First-principles data

AuNa₃Se₂ in R3̄c
functional: WC
electron effective mass m*: 0.29 m_0

HfY₂O₅ in Cmcm, in the unit cell of La₂HfO₅
functional: r²SCAN+rVV10
calculated lowest direct band-gap energy E_dir: 4.210 eV

HgSnS₂ in P3̄m1
functional: PET-MAD-S 1.6 (machine-learned potential)
ΔH_f: -0.37 eV per atom

Ca2PdNiZn in Imm2
functional: PET-OMat-S (machine-learned potential)
K_0: 59 GPa

Sn4SiS4Se6 in P3m1
functional: MGGAC
calculated lowest direct band-gap energy E_dir: 1.536 eV

NiCa₂SbO₆ in Fm3̄m
functional: HSE06 hybrid DFT
calculated E_g: 0.00 eV

D022 tantalum trialuminide in I4/mmm, (001) in-plane biaxial strain of -1%
functional: r2SCAN meta-GGA
DOS near E_F (about ±0.2 eV): 0.149 states/eV per atom
E_strained − E_unstrained: 3.525 meV per atom
average in-plane normal stress (+ tensile, − compressive): -3.682 GPa
average v_F: 3.544 10⁵ m/s

ordered HgS₀.₈Se₀.₂ in R3m
functional: DFT (PBEsol)
ΔH_f: -0.20 eV per atom

Cd₃Ca in Pm3̄m
functional: DFT (PBEsol)
remark: doubtful
electron-phonon mass enhancement parameter λ: 0.736
average distance an electron travels between collisions at 300 K: 5.538 nm

Ca₂SrSSe₂ in Immm, (001) in-plane biaxial strain of -3.6%
functional: r2SCAN meta-GGA
E_strained − E_unstrained: 25.43 meV per atom
average in-plane normal stress (+ tensile, − compressive): -4.470 GPa

Y₄CNO₂ in I4/mmm, in the unit cell of Sc₄CNO₂
functional: DFT (PBEsol)
bulk resistivity at room temperature: 12.8 μΩ cm

Ti2MoVN4 in P3m1
functional: MACE-MPA-0 (machine-learned potential)
lowest Γ-point phonon frequency excluding acoustic modes (imaginary reported as negative): 124.2 cm-1

HfCdN₂ in R3̄m, (0001) in-plane biaxial strain of +1.6%
functional: DFT-LDA
E_strained − E_unstrained: 8.273 meV per atom
average in-plane normal stress (+ tensile, − compressive): 7.040 GPa

RuPt2Li in P4/mmm
functional: optPBE-vdW
atomic volume: 14.6 Å³ per atom

Li₂BF₅ in I4₁/amd
functional: GW (G₀W₀@r²SCAN)
calculated E_g: 12.51 eV

Pb6SeTe5 in C2/m
functional: r²SCAN0
calculated lowest direct band-gap energy E_dir: 1.782 eV

MoWTa₂N₄ in Amm2
functional: PBEsol+DMFT
largest persistent d-electron local moment in the paramagnet: 0.127 μ_B
maximum equal-time d-shell moment: 1.688 μ_B
effective mass enhancement: 1.063

CdHg3Zn2Te6 in P3m1
functional: DFT (PBEsol)
atomic volume: 32.2 Å³ per atom

MnGa4 in Im-3m, at 8 GPa
functional: r2SCAN meta-GGA
atomic volume: 16.0 Å³ per atom

Ga₄MgAgLa in P4/mmm
functional: DFT (PBEsol)
ΔH_f: -0.29 eV per atom

MoSe₃ (molybdenum triselenide) in P2₁/c
functional: DFT (PBEsol)
calculated density: 6.303 g/cc
avg. NN distance r_NN: 2.445 Å
a-axis length: 8.623 Å
lattice constant b: 8.937 Å
cell parameter along the c axis: 12.46 Å
β (conventional cell): 133.1 °

Sc2NiAg in Fm-3m
functional: DFT-LDA
atomic volume: 16.7 Å³ per atom

NiMo in P4/nmm
functional: HSE06 hybrid DFT
remark: without LO-TO splitting
top zone-centre optical mode: 236 cm-1

Ga2Te2S in Cc
functional: r2SCAN meta-GGA
hole conductivity effective mass (directional harmonic mean): 0.456 m_0
highest Γ-point phonon frequency of the simulation cell: 344.4 cm-1
enthalpy of mixing ΔH_mix from the I41md end members Ga₂S₃ and Ga₂Te₃: -16.46 meV per atom